First-principles data

[DFT (r2SCAN)] Gd2O2ClF [Amm2]: largest site-resolved magnetic moment = 6.85 Bohr magnetons, saturation magnetization = 0.00 T, energy by which FM order is favored over the best competing order = -4 meV per magnetic atom
[DFT (r2SCAN)] MgMnCu2As2 [P4mm]: largest site-resolved magnetic moment = 4.15 Bohr magnetons, saturation magnetization = 0.00 T, abs((N_↑ − N_↓)/(N_↑ + N_↓)) at EF = 0.0 %, energy by which FM order is favored over the best competing order = -63 meV per magnetic atom
[r²SCAN+rVV10] YbC2 [I4/mmm] (remark: the magnetic order is undecided): largest site-resolved magnetic moment = 0.31 Bohr magnetons, saturation magnetization = 0.00 T, abs((N_↑ − N_↓)/(N_↑ + N_↓)) at EF = 0.0 %, energy by which FM order is favored over the best competing order = -2 meV per magnetic atom
[r²SCAN+rVV10] Sr3NiRh [R3m]: largest site-resolved magnetic moment = 0.25 Bohr magnetons, saturation magnetization = 0.00 T, abs((N_↑ − N_↓)/(N_↑ + N_↓)) at EF = 0.0 %, energy by which FM order is favored over the best competing order = -3 meV per magnetic atom
[DFT (r2SCAN)] LaY2Pt [Pnma]: largest site-resolved magnetic moment = 0.08 Bohr magnetons, saturation magnetization = 0.08 T, abs((N_↑ − N_↓)/(N_↑ + N_↓)) at EF = 26 %
[DFT (r2SCAN)] Gd5P7 [C2/m] (remark: the magnetic order is undecided): largest site-resolved magnetic moment = 7.02 Bohr magnetons, saturation magnetization = 0.00 T, abs((N_↑ − N_↓)/(N_↑ + N_↓)) at EF = 0.0 %, energy by which FM order is favored over the best competing order = -5 meV per magnetic atom
[DFT (r2SCAN)] Li3Ba4AgP2 [R3m]: largest site-resolved magnetic moment = 0.08 Bohr magnetons, saturation magnetization = 0.04 T, abs((N_↑ − N_↓)/(N_↑ + N_↓)) at EF = 13 %
[DFT (r2SCAN)] Gd2Ni2Al [Immm]: largest site-resolved magnetic moment = 7.20 Bohr magnetons, abs((N_↑ − N_↓)/(N_↑ + N_↓)) at EF = 17 %